Compound, Symmetry, Theory, "Calculated direct gap E_g,dir [eV]"
ScAlO3, C2/c, HSE, 5.797